With r²SCAN, we obtain for IrMo on a-SiO2 (remark: a learned potential made the glass) an EWF of 4.358 eV and an electrode work function (WF) after interface cleavage of 4.372 eV. Calculations on NbSi on amorphous HfSiO4 with r²SCAN (remark: a learned potential made the glass; this method failed a lab check: effective work function on HfO₂) yield an EWF of 4.242 eV. With r²SCAN, we obtain for largely disordered LaRu on a-Al2O3, with 4.5 interfacial O atoms per nm² (remark: a learned potential made the glass; this method failed its lab check) an EWF of 3.156 eV. With r²SCAN, we obtain for crystalline Nb on a-Al2O3, with 4.5 interfacial O atoms per nm² (remark: a learned potential made the glass; this method failed its lab check) an EWF of 3.964 eV. Calculations on largely disordered LaPt on a-Al2O3, with 4.5 interfacial O atoms per nm² with r²SCAN (remark: a learned potential made the glass; this method failed its lab check) yield an EWF of 3.374 eV. Calculations on Zr3Al on a-Al2O3 with r²SCAN (remark: a learned potential made the glass; this method failed a lab check: effective work function on HfO₂) yield an EWF of 3.618 eV. Calculations on BiTi on a-SiO2 with r²SCAN (remark: a learned potential made the glass) yield an EWF of 4.262 eV, an electrode work function (WF) after interface cleavage of 4.274 eV and a work of separation W_sep without relaxation of 0.101 J/m2. Calculations on crystalline Nb3MoN4 on a-ZrO2 with r²SCAN (remark: a learned potential made the glass; this method failed its lab check) yield an EWF of 3.671 eV. With r²SCAN, we obtain for W3Al on a-HfSiO4 (remark: a learned potential made the glass; this method failed a lab check: effective work function on HfO₂) an EWF of 3.978 eV. With r²SCAN, we obtain for Lu3W on a-ZrO2 (remark: a learned potential made the glass; this method failed a lab check: effective work function on HfO₂) an EWF of 3.573 eV. With r²SCAN, we obtain for crystalline NbTaC2 on a-Al2O3, with 2 interfacial O atoms per nm² (remark: a learned potential made the glass; this method failed its lab check) an EWF of 4.932 eV. Calculations on Ir3Ni on amorphous HfO2 with r²SCAN (remark: a learned potential made the glass; this method failed a lab check: effective work function on HfO₂) yield an EWF of 4.641 eV.